Simulation summary

Compound	Space group	Case	Method	Surface energy [J/m2]
Ag2CdSnSe3S	Cm	(001) surface	r2SCAN+rVV10	0.34